At the RPBE level, Be diffusion along the Σ5(210)[001] STGB in fcc Rh (remark: the same calculation in r2SCAN missed its lab check) shows a segregation energy from its most stable site in bulk Rh (negative if bound) of -1.13 eV.